When monoclinic ordered Sn0.5Ge0.125Si0.375 (Cm) is calculated with optB88-vdW (remark: doubtful: it includes the strain energy of another functional's geometry), the formation energy is 0.1 eV/atom. We ran MACE-MPA-0+D3(BJ) (machine-learned potential) on tetragonal Ba2ORbSb (P4/mmm) and found that its shear modulus (Hill average) is 22.93 GPa, its Young's modulus (Hill average) is 57.77 GPa, its elastic constant C11 is 77.15 GPa, its elastic constant C12 is 28.21 GPa, its elastic constant C13 is 17.12 GPa and its elastic constant C33 is 81.71 GPa. When Sc6Ga2O (Fm-3m) is calculated with DFT-r2SCAN, the density of states within about 0.2 eV of the Fermi level is 1.039 states/eV per atom. We ran DFT-PBEsol on In2Ga2NSb3 (Cm) (at 3 GPa) (remark: without LO-TO splitting) and found that its highest zone-center phonon frequency is 570 cm-1.